DFT results

indium selenide (In$_{3}$Se$_{2}$) (space group Fdd2) by r2SCAN+rVV10 => In 5s orbital occupancy per atom 1.4, centre of gravity of the occupied In 5s states with respect to the Fermi energy -4.51 eV, In 5p orbital occupancy per atom 1.5, Se 4p orbital occupancy per atom 4.5, centre of gravity of the occupied Se 4p states with respect to the Fermi energy -3.17 eV
gold bismuth antimonide (Au$_{3}$Bi$_{2}$Sb$_{2}$) (space group C2/m) by r2SCAN+rVV10 => Sb 5s orbital occupancy per atom 1.8, centre of gravity of the occupied Sb 5s states with respect to the Fermi energy -9.50 eV, Sb 5p orbital occupancy per atom 3.4, centre of gravity of the occupied Sb 5p states with respect to the Fermi energy -3.58 eV
lanthanum copper aluminum oxide (La$_{3}$CuAl$_{2}$O$_{9}$) (space group P$\bar{3}$m1) by r2SCAN meta-GGA => La 5d orbital occupancy per atom 1.1, barycentre of the filled part of the La 5d band referenced to the valence band edge E$_{v}$ -2.88 eV, La 4f orbital occupancy per atom 0.2, barycentre of the filled part of the La 4f band referenced to the valence band edge E$_{v}$ -1.87 eV, Cu 3d orbital occupancy per atom 8.8, barycentre of the filled part of the Cu 3d band referenced to the valence band edge E$_{v}$ -3.80 eV
TiNi$_{3}$Al$_{2}$ intermetallic (space group P$\bar{3}$m1) by r2SCAN meta-GGA => Ti 3d orbital occupancy per atom 2.9, centre of gravity of the occupied Ti 3d states with respect to the Fermi energy -2.64 eV, Ni 3d orbital occupancy per atom 8.9, centre of gravity of the occupied Ni 3d states with respect to the Fermi energy -2.44 eV, Al 3p orbital occupancy per atom 2.6, centre of gravity of the occupied Al 3p states with respect to the Fermi energy -4.01 eV
strontium lanthanum cobalt oxide (Sr$_{4}$LaCo$_{5}$O$_{15}$) (space group C2) by r2SCAN+U => O 2p orbital occupancy per atom 5.0, centre of gravity of the occupied O 2p states with respect to the Fermi energy -2.68 eV
LaCoRu intermetallic (space group Imma) by r2SCAN meta-GGA => La 5d orbital occupancy per atom 2.4, centre of gravity of the occupied La 5d states with respect to the Fermi energy -2.57 eV, La 4f orbital occupancy per atom 0.3, centre of gravity of the occupied La 4f states with respect to the Fermi energy -1.73 eV, Co 3d orbital occupancy per atom 7.7, centre of gravity of the occupied Co 3d states with respect to the Fermi energy -2.43 eV
Cs$_{2}$HgIBr$_{3}$ (space group P2$_{1}$/m) by r2SCAN+rVV10 => Br 4p orbital occupancy per atom 5.7, barycentre of the filled part of the Br 4p band referenced to the valence band edge E$_{v}$ -1.17 eV
strontium lanthanum palladium antimonide (SrLaPd$_{2}$Sb$_{2}$) (space group P6$_{3}$/mmc) by r2SCAN+rVV10 => La 5d orbital occupancy per atom 2.0, centre of gravity of the occupied La 5d states with respect to the Fermi energy -2.28 eV, La 4f orbital occupancy per atom 0.2, centre of gravity of the occupied La 4f states with respect to the Fermi energy -1.42 eV, Pd 4d orbital occupancy per atom 9.4, centre of gravity of the occupied Pd 4d states with respect to the Fermi energy -2.76 eV